Computed values

MgZn2O3 [P3m1], -3% uniaxial strain along [1-100], other dimensions held
functional: PBEsol
mean distance to the nearest neighbour: 1.952 Å
shortest distance from Mg to its first shell of neighbours: 1.940 Å
longest distance from Mg to its first shell of neighbours: 1.965 Å

Zn5S4Te [I-4m2], +1.5% biaxial strain in the (001) plane, other dimensions held
functional: PBEsol
mean distance to the nearest neighbour: 2.387 Å
shortest distance from Te to its first shell of neighbours: 2.588 Å
longest distance from Te to its first shell of neighbours: 2.588 Å

HgGeTe2, atomically thin sheet, +1.2% biaxial strain in its plane
functional: PBEsol
mean distance to the nearest neighbour: 2.712 Å
height between the outermost atoms: 4.888 Å
shortest distance from Ge to its first shell of neighbours: 2.648 Å
longest distance from Ge to its first shell of neighbours: 2.832 Å

Li2ScTa [Pmm2], +1.5% uniaxial strain along [100], other dimensions held
functional: LDA
mean distance to the nearest neighbour: 2.728 Å
shortest distance from Ta to its first shell of neighbours: 2.758 Å
longest distance from Ta to its first shell of neighbours: 3.088 Å

Co2MoVP4 [P-6m2], +3% uniaxial strain along [0001], other dimensions held
functional: LDA
mean distance to the nearest neighbour: 2.288 Å
shortest distance from Mo to its first shell of neighbours: 2.467 Å
longest distance from Mo to its first shell of neighbours: 2.816 Å

t-hafnia
functional: PBEsol
remark: doubtful
mean distance to the nearest neighbour: 2.057 Å
shortest distance from Hf to another atom: 2.057 Å

24R-SiC [R3m], +4.5% shear strain between [1-100] and [0001]
functional: PBE
mean distance to the nearest neighbour: 1.885 Å
shortest distance from C to its first shell of neighbours: 1.881 Å
longest distance from C to its first shell of neighbours: 1.915 Å

MgZnSiO4 [Imma], +1.6% biaxial strain in the (001) plane, other dimensions held
functional: PBEsol
mean distance to the nearest neighbour: 1.868 Å
shortest distance from Zn to its first shell of neighbours: 2.052 Å
longest distance from Zn to its first shell of neighbours: 2.165 Å

GeSi6C [Pm], +3% biaxial strain in the (010) plane, other dimensions held
functional: PBEsol
mean distance to the nearest neighbour: 2.188 Å
shortest distance from C to its first shell of neighbours: 2.030 Å
longest distance from C to its first shell of neighbours: 2.150 Å

PtNiSi2 [Pmn21], +1.5% uniaxial strain along [010], other dimensions held
functional: PBEsol
mean distance to the nearest neighbour: 2.353 Å
shortest distance from Ni to its first shell of neighbours: 2.353 Å
longest distance from Ni to its first shell of neighbours: 2.826 Å

Ba2BiTaO6 [Amm2], on the lattice of Pb2BiTaO6
functional: r2SCAN
mean distance to the nearest neighbour: 2.137 Å
mean distance from the Ba site to its 3 nearest neighbours: 2.760 Å

Hf4S3Te3Se2, atomically thin sheet, +1% biaxial strain in its plane
functional: PBE
mean distance to the nearest neighbour: 2.658 Å
height between the outermost atoms: 3.890 Å
shortest distance from Te to its first shell of neighbours: 2.890 Å
longest distance from Te to its first shell of neighbours: 2.934 Å

Cu2In2SSe3 [C2], +4.5% biaxial strain in the (100) plane, other dimensions held
functional: LDA
mean distance to the nearest neighbour: 2.424 Å
shortest distance from Se to its first shell of neighbours: 2.454 Å
longest distance from Se to its first shell of neighbours: 2.664 Å

SrCaHf2O6 [Pmm2], on the lattice of BaCaHf2O6
functional: PBEsol
mean distance to the nearest neighbour: 2.120 Å
mean distance from the Sr site to its 12 nearest neighbours: 2.923 Å

Sn4CdSTe4 [R3m], on the lattice of Sn4GeSTe4
functional: PBE
mean distance to the nearest neighbour: 3.018 Å
mean distance from the Cd site to its 6 nearest neighbours: 3.009 Å

Ni2PtPd [C2/m], -3% biaxial strain in the (001) plane, other dimensions held
functional: PBEsol
mean distance to the nearest neighbour: 2.524 Å
shortest distance from Pt to its first shell of neighbours: 2.523 Å
longest distance from Pt to its first shell of neighbours: 2.644 Å

Ge2PBr, sheet, +1.2% biaxial strain in its plane
functional: PBE
mean distance to the nearest neighbour: 2.506 Å
height between the outermost atoms: 8.598 Å
shortest distance from Ge to its first shell of neighbours: 2.424 Å
longest distance from Ge to its first shell of neighbours: 2.991 Å

ZrMoSe4 [P-6m2], on the lattice of ZrMoS4
functional: rev-vdW-DF2
mean distance to the nearest neighbour: 2.582 Å
mean distance from the Se site to its 3 nearest neighbours: 2.582 Å

FeCoPd2B2 [Fmm2], on the lattice of FeCoNi2B2
functional: PBEsol
mean distance to the nearest neighbour: 2.106 Å
mean distance from the Pd site to its 15 nearest neighbours: 2.443 Å

ScNbN2Br2 [P-6m2], on the lattice of ScNbN2I2
functional: PBEsol
mean distance to the nearest neighbour: 2.201 Å
mean distance from the Br site to its 3 nearest neighbours: 2.688 Å

BaCaHf2O6 [I-42m], on the lattice of SrCaHf2O6
functional: r2SCAN
mean distance to the nearest neighbour: 2.163 Å
mean distance from the Ba site to its 8 nearest neighbours: 2.775 Å

Ga2NP [P3m1], on the lattice of Al2NP
functional: r2SCAN
mean distance to the nearest neighbour: 2.043 Å
mean distance from the Ga site to its first shell of neighbours: 2.036 Å

Ni5Cu3Al4 [P3m1], on the lattice of Ni5Cu3In4
functional: PBEsol
mean distance to the nearest neighbour: 2.561 Å
mean distance from the Al site to its 14 nearest neighbours: 2.795 Å

zincblende indium phosphide [F-43m], +1.2% shear strain between [110] and [001]
functional: PBE
mean distance to the nearest neighbour: 2.575 Å
shortest distance from P to its first shell of neighbours: 2.575 Å
longest distance from P to its first shell of neighbours: 2.586 Å